r2SCAN+rVV10 gives the reaction Ta(NMe2)5 → C10H29N5Ta* + H* (by C-H scission, with the H going to the surface's N; Ta(NMe2)5 = pentakis(dimethylamido)tantalum) on pristine TiN(100) (A = 1.16 nm² per cell) (remark: crowded by its periodic images) a H-N distance at the transition state (a bond that the reaction forms) of 1.28 Å, a C-H distance at the transition state (a bond that the reaction breaks) of 1.52 Å and a lower bound on the transition state's imaginary frequency of 1357 cm-1.